First-principles data

amorphous In-Ga oxide (In:Ga = 1:2), O atom (bonded to 1 In and 2 Ga; 3.75 Å from the defect) at interstitial H (charge -1; as a hydroxyl; nearest metals Ga at 2.4 Å, Ga at 2.4 Å, Ga at 2.5 Å, Ga at 2.7 Å and In at 2.9 Å); HSE06 on r2SCAN geometries (remark: such values missed their lab check; a learned potential made the glass; metals trap two of the electrons, and in HSE06 such forms are almost never as stable as charge +1; includes a lasting rearrangement of the glass); ¹⁷O quadrupolar coupling constant C_Q: 4.72 MHz
amorphous In-Ga-Zn oxide (In:Ga:Zn = 2:1:3), O atom (bonded to 1 In and 2 Zn; 3.26 Å from the defect) at an O vacancy holding one H (charge +1; as H on metal; the missing O was bonded to 1 Ga and 2 Zn; nearest metals Ga at 1.8 Å, Zn at 1.9 Å, Zn at 2.1 Å, Zn at 2.9 Å and Ga at 3.3 Å); HSE06 on r2SCAN geometries (remark: such values missed their lab check; a learned potential made the glass); ¹⁷O quadrupolar coupling constant C_Q: 5.87 MHz
amorphous In-Ga-Zn oxide (In:Ga:Zn = 3:1:1), O atom (bonded to 1 In and 3 Zn at 2.01 to 2.13 Å), defect-free, quenched sample 8; LAK on r2SCAN geometries (remark: such values missed their lab check; a learned potential made the glass); ¹⁷O quadrupolar coupling constant C_Q: 3.34 MHz
amorphous InGaZnO_x (In/Ga/Zn molar ratio 1/2/1), O atom (bonded to 2 In and 2 Zn at 1.96 to 2.10 Å), quenched sample no. 6, free of defects; r2SCAN with semicore states (remark: such values missed their lab check; a learned potential made the glass); ¹⁷O quadrupolar coupling constant C_Q: -2.13 MHz
amorphous In-Zn oxide (In:Zn = 1:2), O atom (bonded to 1 In and 4 Zn; to 1 In and 3 Zn without the defect; 3.31 Å from the defect) at an O vacancy (charge 0; the missing O was bonded to 5 Zn; nearest metals Zn at 1.7 Å, Zn at 1.8 Å, Zn at 2.0 Å, Zn at 2.1 Å and Zn at 2.5 Å); r²SCAN (remark: such values missed their lab check; a learned potential made the glass; it may ionize in a larger cell); ¹⁷O quadrupolar coupling constant C_Q: 1.64 MHz; η (EFG): 0.86
amorphous In-Ga-O with In:Ga = 1:5, O atom (bonded to 3 Ga; 2.63 Å from the defect) at an O vacancy holding two H (charge 0; as two H on metals; the missing O was bonded to 3 Ga; nearest metals Ga at 1.9 Å, Ga at 1.9 Å, Ga at 2.1 Å, Ga at 3.1 Å and Ga at 3.6 Å); LAK on r2SCAN geometries (remark: such values missed their lab check; a learned potential made the glass; the sign means little, as η is near 1); ¹⁷O quadrupolar coupling constant C_Q: 2.63 MHz
amorphous Ga-Zn-O with Ga:Zn = 1:1, O atom (of a hydroxyl; neighbours Ga at 1.92 Å (which has 4 O), Ga at 1.95 Å (4 O); H at 0.974 Å; 0.97 Å from the defect) at an O vacancy holding two H (charge +2; as one H on metal and a hydroxyl; the missing O was bonded to 2 Ga and 1 Zn; nearest metals Ga at 1.9 Å, Ga at 1.9 Å, Ga at 3.5 Å, Zn at 3.8 Å and Ga at 3.8 Å); r²SCAN (remark: such values missed their lab check; a learned potential made the glass; includes a lasting rearrangement of the glass; the sign means little, as η is near 1); ¹⁷O quadrupolar coupling constant C_Q: 7.39 MHz; η (EFG): 0.81
amorphous InGaZnO_x (In/Ga/Zn molar ratio 10/1/1), O atom (bonded to 4 In; 2.52 Å from the defect) at interstitial H (charge -1; as H on metal; nearest metals In at 1.8 Å, Ga at 2.3 Å, In at 2.9 Å, In at 2.9 Å and In at 3.7 Å); r²SCAN (remark: such values missed their lab check; a learned potential made the glass; usually not the lowest form at this charge; the sign means little, as η is near 1); ¹⁷O quadrupolar coupling constant C_Q: -3.53 MHz; η (EFG): 0.96
amorphous InGaZnO_x (In/Ga/Zn molar ratio 1/4/1), O atom (bonded to 3 Ga and 1 Zn; 2.84 Å from the defect) at interstitial H (charge +1; as a hydroxyl; nearest metals Zn at 2.5 Å, Ga at 2.6 Å, In at 2.6 Å, Ga at 2.8 Å and Ga at 2.8 Å); LAK on r2SCAN geometries (remark: such values missed their lab check; a learned potential made the glass; includes a lasting rearrangement of the glass); ¹⁷O quadrupolar coupling constant C_Q: 1.96 MHz
amorphous In-Ga-Zn oxide (In:Ga:Zn = 1:1:4), O atom (bonded to 4 Zn at 1.93 to 2.01 Å), defect-free, quenched sample 5; LAK on r2SCAN geometries (remark: such values missed their lab check; a learned potential made the glass); ¹⁷O quadrupolar coupling constant C_Q: 2.73 MHz
amorphous InGaZnO_x (In/Ga/Zn molar ratio 2/1/2), O atom (bonded to 1 In, 1 Ga and 1 Zn; 3.96 Å from the defect) at interstitial H (charge +1; as a hydroxyl; nearest metals Zn at 2.4 Å, Zn at 2.5 Å, Zn at 2.5 Å, In at 2.6 Å and In at 3.0 Å); HSE06 on r2SCAN geometries (remark: such values missed their lab check; a learned potential made the glass; includes a lasting rearrangement of the glass); ¹⁷O quadrupolar coupling constant C_Q: 5.15 MHz
amorphous InGaZnO_x (In/Ga/Zn molar ratio 4/1/1), O atom (bonded to 3 In and 1 Ga; 3.28 Å from the defect) at an O vacancy holding one H (charge -1; as H on metal; the missing O was bonded to 2 In, 1 Ga and 1 Zn; nearest metals In at 1.7 Å, Ga at 1.8 Å, Zn at 2.3 Å, In at 2.5 Å and Zn at 3.8 Å); HSE06 on r2SCAN geometries (remark: such values missed their lab check; a learned potential made the glass; metals trap two of the electrons, and in HSE06 such forms are almost never as stable as charge +1); ¹⁷O quadrupolar coupling constant C_Q: 2.75 MHz
amorphous InGaZnO_x (In/Ga/Zn molar ratio 3/2/1), O atom (bonded to 3 In and 1 Zn; 3.00 Å from the defect) at interstitial H (charge -1; as H on metal; nearest metals Ga at 1.6 Å, Zn at 1.8 Å, Ga at 2.9 Å, Ga at 3.2 Å and In at 3.4 Å); HSE06 on r2SCAN geometries (remark: such values missed their lab check; a learned potential made the glass; usually not the lowest form at this charge); ¹⁷O quadrupolar coupling constant C_Q: -2.16 MHz
amorphous In-Ga-Zn oxide (In:Ga:Zn = 2:1:1), O atom (bonded to 3 In and 1 Ga; 2.59 Å from the defect) at an O vacancy holding one H (charge -1; as H on metal; the missing O was bonded to 1 In, 2 Ga and 1 Zn; nearest metals Ga at 1.6 Å, Ga at 1.6 Å, Zn at 2.1 Å, In at 2.1 Å and In at 3.7 Å); HSE06 on r2SCAN geometries (remark: such values missed their lab check; a learned potential made the glass; it may ionize in a larger cell; metals trap two of the electrons, and in HSE06 such forms are almost never as stable as charge +1); ¹⁷O quadrupolar coupling constant C_Q: -3.02 MHz
amorphous In-Ga-O with In:Ga = 2:1, O atom (bonded to 4 In at 2.06 to 2.22 Å), quenched sample no. 4, free of defects; r2SCAN with semicore states (remark: such values missed their lab check; a learned potential made the glass); ¹⁷O quadrupolar coupling constant C_Q: 2.41 MHz
amorphous Ga-Zn oxide (Ga:Zn = 5:1), O atom (bonded to 2 Ga and 1 Zn; 3.06 Å from the defect) at an O vacancy with one H 2.2 Å away (charge -1; as H on metal; the missing O was bonded to 2 Ga and 1 Zn; the metals nearest to the vacant site are Ga at 1.6 Å, Ga at 1.7 Å, Zn at 2.4 Å, Ga at 3.0 Å and Ga at 3.1 Å); HSE06 on r2SCAN geometries (remark: such values missed their lab check; a learned potential made the glass; metals trap two of the electrons); ¹⁷O quadrupolar coupling constant C_Q: 6.45 MHz
amorphous Ga-Zn-O with Ga:Zn = 2:1, O atom (bonded to 3 Ga at 1.89 to 1.97 Å), quenched sample no. 5, free of defects; r2SCAN with semicore states (remark: such values missed their lab check; a learned potential made the glass); ¹⁷O quadrupolar coupling constant C_Q: 6.06 MHz
amorphous InGaZnO_x (In/Ga/Zn molar ratio 1/1/2), O atom (bonded to 1 In, 1 Ga and 2 Zn; 3.87 Å from the defect) at an O vacancy (charge +2; the missing O was bonded to 4 In; nearest metals In at 2.3 Å, In at 2.4 Å, In at 2.4 Å, Zn at 2.8 Å and In at 3.3 Å); r²SCAN (remark: such values missed their lab check; a learned potential made the glass; includes a lasting rearrangement of the glass); ¹⁷O quadrupolar coupling constant C_Q: 3.03 MHz; η (EFG): 0.49
amorphous In-Zn oxide (In:Zn = 5:1), O atom (bonded to 3 In; to 4 In without the defect; 3.52 Å from the defect) at an O vacancy (charge +2; the missing O was bonded to 3 In; nearest metals In at 1.9 Å, In at 2.1 Å, In at 3.0 Å, In at 3.6 Å and In at 3.7 Å); HSE06 on r2SCAN geometries (remark: such values missed their lab check; a learned potential made the glass; includes a lasting rearrangement of the glass); ¹⁷O quadrupolar coupling constant C_Q: 4.89 MHz
amorphous In-Ga-Zn oxide (In:Ga:Zn = 1:3:2), O atom (bonded to 3 Ga; 2.72 Å from the defect) at an O vacancy holding two H (charge +2; as one H on metal and a hydroxyl; the missing O was bonded to 1 Ga and 3 Zn; nearest metals Zn at 1.8 Å, Zn at 1.9 Å, Ga at 2.2 Å, Zn at 2.9 Å and Ga at 3.3 Å); r²SCAN (remark: such values missed their lab check; a learned potential made the glass); ¹⁷O quadrupolar coupling constant C_Q: 4.36 MHz; η (EFG): 0.78
amorphous In2O3, O atom (bonded to 4 In; 3.87 Å from the defect) at interstitial H (charge -1; as a hydroxyl; nearest metals In at 2.6 Å, In at 2.7 Å, In at 2.8 Å, In at 3.5 Å and In at 3.6 Å); r²SCAN (remark: such values missed their lab check; a learned potential made the glass; the structure isn't a minimum in HSE06; it may ionize in a larger cell; metals trap two of the electrons, and in HSE06 such forms are almost never as stable as charge +1; includes a lasting rearrangement of the glass); ¹⁷O quadrupolar coupling constant C_Q: 2.39 MHz; η (EFG): 0.29
am-InGaZnO₄, O atom (bonded to 1 Ga and 2 Zn; 2.99 Å from the defect) at an O vacancy with one H 2.1 Å away (charge -1; as H on metal; the missing O was bonded to 1 Ga and 2 Zn; the metals nearest to the vacant site are Zn at 1.4 Å, Ga at 1.6 Å, Zn at 2.8 Å, Zn at 3.4 Å and Zn at 3.6 Å); r²SCAN (remark: such values missed their lab check; a learned potential made the glass; metals trap two of the electrons, and in HSE06 such forms are almost never as stable as charge +1); ¹⁷O quadrupolar coupling constant C_Q: 4.20 MHz; η (EFG): 0.59
amorphous Ga-Zn oxide (Ga:Zn = 1:2), O atom (bonded to 1 Ga and 2 Zn at 1.85 to 1.92 Å), defect-free, quenched sample 6; r2SCAN with semicore states (remark: such values missed their lab check; a learned potential made the glass); ¹⁷O quadrupolar coupling constant C_Q: 4.59 MHz
amorphous In-Zn oxide (In:Zn = 1:5), O atom (bonded to 4 Zn; 3.24 Å from the defect) at interstitial H (charge -1; as a hydroxyl; nearest metals Zn at 2.4 Å, Zn at 2.5 Å, Zn at 2.7 Å, Zn at 2.8 Å and Zn at 2.8 Å); HSE06 on r2SCAN geometries (remark: such values missed their lab check; a learned potential made the glass; it may ionize in a larger cell; metals trap two of the electrons, and in HSE06 such forms are almost never as stable as charge +1); ¹⁷O quadrupolar coupling constant C_Q: 4.36 MHz
amorphous InGaZnO_x (In/Ga/Zn molar ratio 5/1/6), O atom (bonded to 1 In and 3 Zn; 3.32 Å from the defect) at an O vacancy (charge 0; the missing O was bonded to 4 Zn; nearest metals Zn at 1.6 Å, Zn at 1.6 Å, Zn at 1.7 Å, Zn at 2.1 Å and Ga at 3.5 Å); HSE06 on r2SCAN geometries (remark: such values missed their lab check; a learned potential made the glass); ¹⁷O quadrupolar coupling constant C_Q: 2.33 MHz
amorphous In-Zn-O with In:Zn = 2:1, O atom (bonded to 2 In and 1 Zn at 2.04 to 2.18 Å), quenched sample no. 4, free of defects; LAK on r2SCAN geometries (remark: such values missed their lab check; a learned potential made the glass); ¹⁷O quadrupolar coupling constant C_Q: 3.63 MHz
amorphous In-Ga-O with In:Ga = 3:1, O atom (bonded to 3 In and 1 Ga; 3.00 Å from the defect) at an O vacancy (charge +2; the missing O was bonded to 4 In; nearest metals In at 2.5 Å, In at 2.6 Å, In at 2.7 Å, In at 2.8 Å and Ga at 2.9 Å); LAK on r2SCAN geometries (remark: such values missed their lab check; a learned potential made the glass); ¹⁷O quadrupolar coupling constant C_Q: 1.39 MHz
amorphous InGaZnO_x (In/Ga/Zn molar ratio 2/3/1), O atom (bonded to 2 In and 1 Ga; 2.71 Å from the defect) at an O vacancy holding one H (charge +1; as H on metal; the missing O was bonded to 1 In, 2 Ga and 1 Zn; nearest metals Ga at 1.8 Å, Zn at 2.2 Å, In at 2.4 Å, Ga at 3.1 Å and Zn at 3.5 Å); r²SCAN (remark: such values missed their lab check; a learned potential made the glass; includes a lasting rearrangement of the glass); ¹⁷O quadrupolar coupling constant C_Q: 4.95 MHz; η (EFG): 0.40
amorphous In-Ga-Zn oxide (In:Ga:Zn = 1:3:6), O atom (bonded to 3 Zn; 3.46 Å from the defect) at an O vacancy (charge +2; the missing O was bonded to 1 Ga and 3 Zn; nearest metals Ga at 2.0 Å, Zn at 2.1 Å, Zn at 2.7 Å, Zn at 2.8 Å and Ga at 3.4 Å); r²SCAN (remark: such values missed their lab check; a learned potential made the glass); ¹⁷O quadrupolar coupling constant C_Q: 4.29 MHz; η (EFG): 0.18